## Co4MnTe6 (space group R-3, #148)
GGA-PBEsol results
remark: not the ground state
mean atomic volume: 19 A^3/atom

## AgCuHgS4Si (space group I-4, #82)
DFT-LDA results
mean atomic volume: 20 A^3/atom

## PtS3TeTi (space group Cm, #8)
rVV10 results
mean atomic volume: 21 A^3/atom

## ordered Mg0.5Zn1.5CuO3 (space group P31m, #157)
GGA-PBEsol results
mean atomic volume: 12 A^3/atom

## In2TeMoO8 (space group Cmmm)
r2SCAN+D3(BJ)-ATM results
mean atomic volume: 12 A^3/atom

## Cu3AgSb4 (space group Cm)
GGA-PBEsol results
mean atomic volume: 19 A^3/atom

## MoSTe (space group Pmmn, #59)
r2SCAN+D3(BJ) results
mean atomic volume: 22 A^3/atom

## ordered Cd0.4Zn0.6Se0.2S0.2Te0.6 (space group Cm, #8)
PET-MAD-S 1.6+D3(BJ) (machine-learned potential) results
mean atomic volume: 27 A^3/atom

## ordered In0.25Ga0.25Al0.5P (space group I-42m, #121)
GGA-PBEsol results
mean atomic volume: 21 A^3/atom

## AgCu2 (space group P-3m1, #164)
SG4 results
mean atomic volume: 13 A^3/atom

## tritin tetraoxide (space group P21/c, #14)
rev-vdW-DF2 results
mean atomic volume: 17 A^3/atom

## FeLiNbSn (space group F-43m, #216)
SevenNet-l3i5+D3(BJ) (machine-learned potential) results
mean atomic volume: 15 A^3/atom